Computed values

[DD-RSH-CAM] B-Nb2O5 in C2/c, Gd on Nb's site: full width at half maximum of the emission band at room temperature for electron capture at charge -1 = 0.83 eV
[HSE06] ferroelectric LiNbO3 in R3c, Ru on Nb's site: photoluminescence linewidth at room temperature for recombination of a valence-band hole with the defect in charge state -1 = 0.68 eV
[HSE06] ordered Ga₀.₁₂₅Al₀.₈₇₅N in #8, hafnium substituting for gallium, chemically ordered alloy (remark: this method missed its lab check on levels): photoluminescence linewidth at room temperature for recombination of a valence-band hole with the defect in charge state 0 = 0.70 eV
[HSE06] wurtzite AlN in #186, niobium substituting for aluminum: full width at half maximum of the emission band at room temperature for electron capture at charge +2 = 0.70 eV